Calculated properties

1. fluorite-type NiSi<sub>2</sub>: r2SCAN+rVV10 average DOS within approximately ±0.2 eV of the Fermi level 0.272 states/eV per atom, average Fermi velocity 6.595 10⁵ m/s